Within SevenNet-0 (machine-learned potential), NaMgAsO4 [I-4] is found to have a V/N of 15.9 A^3/atom.
V3Au2 [I4/mmm] was studied in DFT (PBEsol), where its frequency of the lowest Γ-point optical mode (negative values denote imaginary frequencies) equals 78.30 cm⁻¹.
Within r2SCAN meta-GGA, HfZr3O8 [P1] is found to have a V/N of 11.7 A^3/atom.
Within DFT (PBEsol), VFeF6 [R-3] is found to have a V/N of 13.7 A^3/atom.